PET-OMat-S (machine-learned potential) run on Ti₂In₃ [P4/m] finished: V/N = 20.1 Å³/atom
r2SCAN+D3(BJ)-ATM run on Hf₃S₂SeTe₃ [Cm] finished: V/N = 27.9 Å³/atom